Calculated properties

Compound & System & Method & Remark & Result \\
\hline
(100)-oriented β-ZrF4 surface & ligand transfer F* + Hhfac → hfac* + HF, which hands hfac to a top Zr atom (originally bonded to 6 F), 1.54 nm² supercell & transition-state theory on HSE06-D3(BJ)//r2SCAN+rVV10 & r2SCAN+rVV10 missed its lab check on barriers; the products lie above the transition state & log10 of the rate constant of crossing the barrier in s⁻¹ (from the adsorbed state, 150 °C) 6.2; log10 of the rate constant of crossing the barrier in s⁻¹ (from the adsorbed state, 250 °C) 7.4; log10 of the rate constant of crossing the barrier in s⁻¹ (from the adsorbed state, 350 °C) 8.3 \\
gaseous SnMe3(acac)⁺ & doublet, cation of: (acetylacetonato)trimethyltin & ωB97X-D3(BJ) & - & zero-point energy 5.992 eV \\